With PBE0-D3(BJ)/SMD//B3LYP-D4, we obtain for the aqueous cleavage of the Si-N bond of Si(CH3)3-NHSiH3 (a cluster model of SiCN) by acid hydrolysis with H3O⁺ (3 further explicit waters, etchant at 1 mol/L, associative path) (remark: this method missed its lab check; ωB97M-V's Si-N barriers are far below those from measured etch rates) a Gibbs free energy barrier at 25 °C (largest rise from the reactants or any preceding minimum) of 39.3 kJ/mol and a decadic logarithm of the Eyring–Polanyi rate per bond in s⁻¹ at 25 °C with etchant at 1 mol dm⁻³ of 5.9.
With r²SCAN-D4//ωB97X-D3(BJ), we obtain for the gas-phase DEA channel Ti(NH2)2 + e⁻ → Ti(NH2)⁻ + NH2 (remark: not checked against measurements) a reaction threshold energy from thermochemistry at 0 K of 3.49 eV.
Calculations on an O atom (bonded to 3 Ga and 1 Zn; to 3 Ga without the defect; 3.72 Å from the defect) at interstitial H (charge -1; as a hydroxyl; nearest metals Zn at 2.2 Å, Ga at 2.5 Å, Ga at 2.7 Å, In at 2.8 Å and Ga at 3.0 Å) in non-crystalline In–Ga–Zn oxide with [In]:[Ga]:[Zn] = 1:3:2 with HSE06 on r²SCAN geometries (remark: such values missed their lab check; a learned potential made the glass; it may ionize in a larger cell; metals trap two of the electrons, and in HSE06 such forms are almost never as stable as charge +1; includes a lasting rearrangement of the glass) yield a ¹⁷O C_Q of 3.95 MHz.
Calculations on an ordered monolayer of the amine C8H19N (R-NH2 → RNH2*, R = octyl) on bare Cu(100) (4.51 molecules per nm², 2 per cell) with r²SCAN+rVV10 on rev-vdW-DF2 geometries (remark: not checked against measurements; not every molecule is bonded to the surface) yield an average reaction energy per adsorbate (uncoated surface and gas as reference, negative = favourable) of -1.34 eV.
With ωB97M-V/SMD//B3LYP-D4, we obtain for the breaking of the Ge-Sn bond in a cluster model of GeSn, GeF3-SnH3, on reaction with HF in the aqueous phase (3 further explicit waters, etchant at 1 mol/L, associative path) (remark: this method missed its lab check; no saddle was found, so a constrained structure stands in for it) an electronic energy of the first transition state (Ge-O bond formation) relative to the separated reactants of -14.3 kJ/mol.
With LAK on r²SCAN geometries, we obtain for a Ga atom (bonded to 4 O; 3.98 Å from the defect) at an O vacancy holding one H (charge +1; as H on metal; the missing O was bonded to 1 Ga and 3 Zn; nearest metals Zn at 1.7 Å, Zn at 1.9 Å, Zn at 2.2 Å, Ga at 2.9 Å and Zn at 2.9 Å) in amorphous In-Ga-Zn oxide (In:Ga:Zn = 1:3:6) (remark: such values missed their lab check; a learned potential made the glass) a ⁷¹Ga NMR quadrupolar coupling parameter C_Q of -18.0 MHz.
With GGA-PBEsol, we obtain for hafnium at the Σ5 (310)[001] symmetric tilt grain boundary in bcc molybdenum (one solute atom per 0.78 nm²) (remark: the same calculation in r2SCAN missed its lab check) an E_seg at the most favorable segregation site, relative to a substitutional site in bulk Mo (negative if bound) of -0.31 eV.
Calculations on aluminum (Al) [#225] (in shear on (111) along [11-2], other stresses relaxed) with r²SCAN yield a small-strain shear modulus of 41 GPa.
Calculations on a Ga atom (with a share of the trapped electrons; neighbours O at 1.84, 1.97 and 1.98 Å; nearest metal In at 2.93 Å; 1.61 Å from the defect) at an O vacancy (charge 0; the missing O was bonded to 1 In, 1 Ga and 1 Zn; nearest metals Ga at 1.6 Å, In at 2.4 Å, Zn at 2.5 Å, Zn at 2.8 Å and In at 3.0 Å) in a-InGaZnO4 cooled at a rate of 270 × 10¹² K/s with r²SCAN (remark: not checked against measurements; a learned potential made the glass; it may ionize in a larger cell; with the core hole its sign may differ) yield an initial-state gallium 1s core-electron binding energy minus its mean value in the film without defects of -0.03 eV and an initial-state chemical shift of the Ga 1s XPS binding energy from the same atom's defect-free value of 0.17 eV.
Calculations on oxygen interstitial defect in a-In-Zn-O, In/Zn = 5/1 (at a site where it rests at charge 0 as a peroxide ion, with O bonded to In at 2.31 Å, In at 2.36 Å, In at 2.42 Å, and O bonded to Zn at 2.06 Å, In at 2.20 Å, In at 2.39 Å) with DD-PBE0 (remark: a learned potential made the glass; not checked against measurements, and a related check on crystals missed; a single hole may be bound too weakly; one site in one model; a lower form of another sort isn't counted) yield a correlation energy U of -1.29 eV.
Calculations on the gas-phase reaction CoCp(CO)2 + SiH(NH2)3 → CoH(CO)2 + Si(NH2)3(cyclo[CHCHCHCHCH]) (second reactant: a molecular model of a hydride on nitride; surface modeled: silicon nitride) with PBE0-D3(BJ)//ωB97X-D3(BJ) (remark: not checked against measurements; the saddle lies below the separated products; another of the model's groups binds in the highest saddle, which may lie too low; part of the path wasn't followed, so the barrier may be higher) yield a singlet TS enthalpy relative to isolated reactants (T = 298 K) of 160.1 kJ/mol.
Calculations on a Zn atom (bonded to 4 O; 3.54 Å from the defect) at an O vacancy holding one H (charge +1; as H on metal; the missing O was bonded to 2 In, 1 Ga and 1 Zn; nearest metals Zn at 2.0 Å, In at 2.1 Å, Ga at 2.3 Å, In at 2.5 Å and Zn at 3.2 Å) in non-crystalline In–Ga–Zn oxide with [In]:[Ga]:[Zn] = 3:1:2 with HSE06 on r²SCAN geometries (remark: such values missed their lab check; a learned potential made the glass) yield a ⁶⁷Zn quadrupole coupling C_Q (eQV_zz/h) of 25.0 MHz.